PBEsol predicts that CdInTeSe [P4/mmm] has a volume of 25.5 Å3/atom.

EAM (force field) gives TiW [Cmmm] a volume of 16.8 Å3/atom.

PBEsol gives PdAuBi8 [C222] (biaxially strained by -1% in the (100) plane) a volume of 28.0 Å3/atom.

PBE gives ZrTa4C5 [R-3m] a volume of 11.5 Å3/atom.

MACE-MPA-0 (machine-learned potential) gives WTiO4 [Cmmm] (remark: doubtful: it relaxed to a cell whose proportions differ from the given one's by over 8%) a volume of 11.6 Å3/atom.

SevenNet-l3i5 (machine-learned potential) gives Pb2CuTeO6 [I4/m] (+2% biaxial strain in the (001) plane) a volume of 13.4 Å3/atom.

PET-OMat-S (machine-learned potential) gives FeNiB2 [Pmc21] (-0.8% axial strain in the [010] direction) a volume of 7.9 Å3/atom.

PBE gives AlInAs2 [P4/mmm] a volume of 21.5 Å3/atom.